Crystal	Space group	Case	Method	Remark	Result
rhombohedral BaTiO3	R3m	+1.5% biaxial strain in the (0001) plane	MACE-MPA-0 (machine-learned potential)	-	energy relative to the unstrained cell 5.112 meV/atom; mean in-plane stress, positive in tension 3.881 GPa
thallium aluminum selenide TlAlSe2	I4/mcm, #140	+2.25% equibiaxial strain in (100)	PET-MAD-S 1.6 (machine-learned potential)	-	energy relative to the unstrained cell 5.924 meV/atom; mean in-plane stress, positive in tension 1.529 GPa
La3Sc3Tl2C2	P-4m2	-3% biaxial strain in the (001) plane	PBEsol	-	energy relative to the unstrained cell 20.25 meV/atom; mean in-plane stress, positive in tension -4.952 GPa
B2 MnPd	-	+1% equibiaxial strain in (001)	SevenNet-l3i5 (machine-learned potential)	-	energy relative to the unstrained cell 0.077 meV/atom; mean in-plane stress, positive in tension 0.130 GPa
NbSi2C3	I-4m2, #119	-2% uniaxial deformation along [001]	PET-OMat-S (machine-learned potential)	-	energy relative to the unstrained cell 3.319 meV/atom; uniaxial stress, positive in tension -4.473 GPa
WMo3S8	P-6m2	-2.4% biaxial strain in the (0001) plane, other dimensions held	TPSS	doubtful: it includes the strain energy of another functional's geometry	energy relative to the unstrained cell 1.987 meV/atom
SnGeO4	P21/c, #14	+1% biaxial strain in (001), no Poisson relaxation	PET-OMat-S (machine-learned potential)	-	energy relative to the unstrained cell 2.635 meV/atom; mean in-plane stress, positive in tension 3.691 GPa
Cu2ZnSnS4	I-4	+3% biaxial strain in the (001) plane, other dimensions held	PBE	-	energy relative to the unstrained cell 14.89 meV/atom; mean in-plane stress, positive in tension 3.821 GPa
beta-silicon carbide	-	+4.5% equibiaxial strain in (001)	GFN1-xTB (tight binding)	-	energy relative to the unstrained cell 46.86 meV/atom; mean in-plane stress, positive in tension 14.26 GPa
gallium aluminum oxide Ga3AlO6	Cm, #8	-1.5% equibiaxial strain in (001)	PBEsol	-	energy relative to the unstrained cell 5.261 meV/atom; mean in-plane stress, positive in tension -4.799 GPa
WMoTe4	P-6m2	+1.5% biaxial strain in the (0001) plane	rev-vdW-DF2	doubtful	energy relative to the unstrained cell 5.141 meV/atom
HZO	Cmmm, #65	+3% equibiaxial strain in (001)	PBEsol	-	energy relative to the unstrained cell 23.53 meV/atom; mean in-plane stress, positive in tension 9.908 GPa
MnCo	Pm-3m	-1.5% biaxial strain in the (111) plane	PET-OMat-S (machine-learned potential)	-	energy relative to the unstrained cell 6.077 meV/atom; mean in-plane stress, positive in tension -5.819 GPa
HgZnSSe	P3m1	-3.6% biaxial strain in the (10-10) plane, other dimensions held	PBEsol	-	energy relative to the unstrained cell 27.74 meV/atom; mean in-plane stress, positive in tension -4.503 GPa
potassium magnesium fluoride fluoroperovskite	-	+3.6% equibiaxial strain in (001)	PET-OMAD-S (machine-learned potential)	-	energy relative to the unstrained cell 14.15 meV/atom; mean in-plane stress, positive in tension 4.595 GPa
lithium tantalum niobium oxide Li2TaNbO6	C2/m, #12	-1.2% uniaxial deformation along [100]	PET-OMat-S (machine-learned potential)	-	energy relative to the unstrained cell 0.897 meV/atom; uniaxial stress, positive in tension -1.849 GPa
TiWAl2 intermetallic	Pmmm, #47	+6.75% shear deformation between [001] and [010]	EAM (force field)	-	energy relative to the unstrained cell 8.463 meV/atom; shear stress 2.296 GPa
Ag2Li2Ta3NbO12	R3, #146	-1.6% equibiaxial strain in (0001)	PBEsol	-	energy relative to the unstrained cell 4.600 meV/atom; mean in-plane stress, positive in tension -3.793 GPa
Y2ScGaAlN5	Cm, #8	+0.75% uniaxial deformation along [100]	PET-OMAD-S (machine-learned potential)	-	energy relative to the unstrained cell 0.503 meV/atom; uniaxial stress, positive in tension 1.928 GPa
Fe5B2Si	I4/mcm	-2.4% biaxial strain in the (001) plane, other dimensions held	PET-OMat-S (machine-learned potential)	-	energy relative to the unstrained cell 17.63 meV/atom; mean in-plane stress, positive in tension -12.75 GPa
indium aluminum nitride InAl5N6	P3m1, #156	-2.4% biaxial strain in (0001), no Poisson relaxation	LDA	-	energy relative to the unstrained cell 21.22 meV/atom; mean in-plane stress, positive in tension -12.84 GPa
SrPbSiGeO6	Pmmm, #47	+3% biaxial strain in (001), no Poisson relaxation	PBE+D3(BJ)	-	energy relative to the unstrained cell 25.32 meV/atom; mean in-plane stress, positive in tension 11.47 GPa
Pt2SnSi	Pmn21	+2% biaxial strain in the (001) plane, other dimensions held	r2SCAN	doubtful	energy relative to the unstrained cell 14.10 meV/atom
alpha-quartz silica	P3221, #154	-1% equibiaxial strain in (0001)	PBE	-	energy relative to the unstrained cell 0.999 meV/atom; mean in-plane stress, positive in tension -0.801 GPa
Si2CGe	I-42d, #122	+2% biaxial strain in (001), no Poisson relaxation	PET-MAD-S 1.6+D3(BJ) (machine-learned potential)	-	energy relative to the unstrained cell 10.66 meV/atom; mean in-plane stress, positive in tension 5.597 GPa
wurtzite AlP	P63mc	+1% uniaxial strain along [11-20]	PET-OMat-S (machine-learned potential)	-	energy relative to the unstrained cell 0.809 meV/atom; uniaxial stress, positive in tension 1.226 GPa
Hf3SSe5	R3	+0.5% biaxial strain in the (0001) plane	r2SCAN+D3(BJ)	-	energy relative to the unstrained cell 0.523 meV/atom; mean in-plane stress, positive in tension 0.752 GPa
gadolinium yttrium telluride GdYTe2	P-6m2, #187	+2.4% equibiaxial strain in (11-20)	SevenNet-l3i5 (machine-learned potential)	-	energy relative to the unstrained cell 10.42 meV/atom; mean in-plane stress, positive in tension 2.343 GPa
CdHgSTe	R3m, #160	+3% biaxial strain in (0001), no Poisson relaxation	Stillinger-Weber (force field)	-	energy relative to the unstrained cell 19.21 meV/atom; mean in-plane stress, positive in tension 3.376 GPa
copper nickel iron sulfide CuNi4FeS8	F-43m, #216	+1% uniaxial deformation along [111]	PET-OMAD-S (machine-learned potential)	-	energy relative to the unstrained cell 0.540 meV/atom; uniaxial stress, positive in tension 1.207 GPa
ZrSiC2	R3m, #160	+1.5% uniaxial deformation along [0001]	LDA	-	energy relative to the unstrained cell 2.938 meV/atom; uniaxial stress, positive in tension 4.916 GPa
zinc silicon nitride	P21/c, #14	-1.5% equibiaxial strain in (001)	SevenNet-l3i5 (machine-learned potential)	-	energy relative to the unstrained cell 4.786 meV/atom; mean in-plane stress, positive in tension -4.630 GPa